| Compound | Symmetry | Method | Result |
|---|---|---|---|
| monoclinic lithium uranium selenide (Li2USe3) | C2/m | r²SCAN | formation energy from the elements -1.53 eV per atom |
| rhombohedral thallium indium actinium bromide (TlIn2AcBr6) | R3 | r2SCAN+rVV10 | Bader partial charge averaged over Tl sites 0.69 e; Bader partial charge averaged over In sites 0.73 e; Bader partial charge averaged over Ac sites 2.16 e; Bader partial charge averaged over Br sites -0.72 e |
| monoclinic Ti4Ta2C3S3 | C2/c | r²SCAN | ρλ along the worst axis 25.5 ×10⁻¹⁶ Ω m² |
| tetragonal Zr-Rh-Ag compound Zr4RhAg | P4/mmm | r²SCAN | mean atomic volume 20.4 Å³ per atom |
| rhombohedral sodium thallium gallium fluoride (Na2TlGaF6) | R3 | HSE | calculated bandgap 5.79 eV |
| monoclinic C11H14ClNOS | P2_1 | r2SCAN+rVV10 shifted to the HSE06 gap | n(589 nm) at 37° from c 1.64; refractive index along the b axis at 589 nm 1.75; refractive index for 589 nm light polarised at an angle of 49° to the a-axis 2.16 |
| hexagonal Ca-In-Ga compound CaInGa | P6_3mc | r²SCAN | orbital-resolved DOS at EF for Ca 3d (eV⁻¹ per Ca atom) 0.11; orbital-resolved DOS at EF for In 5s (eV⁻¹ per In atom) 0.014; orbital-resolved DOS at EF for In 5p (eV⁻¹ per In atom) 0.063; orbital-resolved DOS at EF for Ga 4s (eV⁻¹ per Ga atom) 0.016; orbital-resolved DOS at EF for Ga 4p (eV⁻¹ per Ga atom) 0.065 |
| Sr3Al2Sn3 | Cmcm | r²SCAN | L* (CIELAB colour) 76; CIELAB a* -2; yellowness (b*) -4; C* 4 |
| CsCo2ScCl8 | C2/m | r2SCAN+U+rVV10 | energy above the hull (EAH) 82 meV per atom; calculated density 2.87 g/cc |
| cubic K2PoTeO6 | Fm-3m | r²SCAN | formation energy from the elements -1.42 eV per atom |
| orthorhombic niobium iron arsenide (NbFeAs) | Pnma | r²SCAN | number of 4d electrons per niobium atom in filled states 4.5; band center ε_4d − EF of occupied Nb states -3.06 eV; number of 3d electrons per iron atom in filled states 6.8; band center ε_3d − EF of occupied Fe states -3.02 eV; number of 4s electrons per arsenic atom in filled states 1.4; band center ε_4s − EF of occupied As states -13.13 eV |
| tetragonal molybdenum ruthenium gallium boride (Mo2Ru5GaB2) | P4/mbm | r²SCAN | zz component of the Mo electric-field-gradient tensor in its principal axis system -7.92 ×10²¹ V/m²; Mo quadrupolar asymmetry parameter ηQ 0.83; Mo quadrupolar coupling magnitude 4.22 MHz; highest-frequency Mo NQR line 1.15 MHz; zz component of the Ga electric-field-gradient tensor in its principal axis system 2.41 ×10²¹ V/m²; Ga quadrupolar asymmetry parameter ηQ 0.00 |
| monoclinic niobium vanadium oxide (NbVO4) | C2/c | r2SCAN+U | minimum niobium–oxygen bond distance d_min 1.94 Å; minimum vanadium–oxygen bond distance d_min 1.95 Å |
| orthorhombic lithium iron bromide (LiFeBr3) | Ama2 | r2SCAN+U+rVV10 | hole effective mass along a 2.8 m_e; b-axis hole effective mass 8.2 m_e; c-axis hole effective mass 27 m_e |
| Ta4FeRu3 | I4/mmm | r²SCAN | bare conduction-electron plasma energy Ep 4.27 eV; minimum unscreened plasma energy over polarizations 3.65 eV; lowest-energy plasmon 16.45 eV; solar absorptance αs (opaque) 42 %; T_lum (film thickness 10 nm) 18 %; bandwidth of hyperbolic dispersion 0.00 eV |
| La5Pd5Au2 | C2/m | r²SCAN | number of 5d electrons per gold atom in filled states 9.6; band center ε_5d − EF of occupied Au states -5.13 eV |
| hexagonal Sr-Ag-Sn compound Sr2Ag3Sn6 | P-62m | r²SCAN | avg. Bader vol. (Sr) 21.6 Å³; avg. Bader vol. (Ag) 25.8 Å³; avg. Bader vol. (Sn) 30.0 Å³ |
| monoclinic C7H6CdN4S2 | P2_1/c | r2SCAN+rVV10 | conduction-band effective mass 13.00 m_e |
| cubic Co-Pd compound Co2Pd | Fd-3m | r2SCAN with spin–orbit coupling | spin magnetization 1.32 T |
| monoclinic copper tin telluride (Cu2SnTe2) | C2/c | r2SCAN+rVV10 | centre of gravity of the occupied Te 5s states with respect to the top of the valence band -11.96 eV; number of 5p electrons per tellurium atom in filled states 4.5; centre of gravity of the occupied Te 5p states with respect to the top of the valence band -3.55 eV |
| hexagonal SnSeS | P6_3mc | r2SCAN+rVV10 | S quadrupolar coupling magnitude 9.89 MHz; highest-frequency S NQR line 4.95 MHz |
| monoclinic Li2ZrGeS4 | P2/m | r²SCAN | minimum zirconium–sulfur bond distance d_min 2.55 Å; minimum germanium–sulfur bond distance d_min 2.63 Å; minimum lithium–sulfur bond distance d_min 2.65 Å |
| cubic La-Sc-Zn-Ga compound LaScZnGa | F-43m | r²SCAN | orbital-resolved DOS at EF for La 5d (eV⁻¹ per La atom) 0.96; orbital-resolved DOS at EF for La 4f (eV⁻¹ per La atom) 0.12; orbital-resolved DOS at EF for Sc 3d (eV⁻¹ per Sc atom) 1.40; orbital-resolved DOS at EF for Zn 3d (eV⁻¹ per Zn atom) 0.014; orbital-resolved DOS at EF for Ga 4s (eV⁻¹ per Ga atom) 0.027; orbital-resolved DOS at EF for Ga 4p (eV⁻¹ per Ga atom) 0.16 |
| monoclinic rubidium magnesium sulfide (Rb2Mg2S3) | C2/m | r2SCAN+rVV10 | C11 67.6 GPa; C12 14.6 GPa; C13 14.0 GPa; C22 59.7 GPa; C23 22.7 GPa; C33 53.8 GPa |